According to r2SCAN on HSE06 geometries, Mn on Ge's site in diamond-cubic Ge in Fd-3m (at the measured lattice, charge -1, spin 2, about Cs symmetry, nucleus: Ge with 4 Ge at 2.43 to 2.46 Å, 4.02 Å from the atom with the most spin, mean of 2 alike) (remark: the isotropic part lacks core polarization) has an a_iso(⁷³Ge) of -3.91 MHz and a ⁷³Ge anisotropic hf coupling A_aniso (A∥ = A_iso + 2A_aniso) of -0.16 MHz.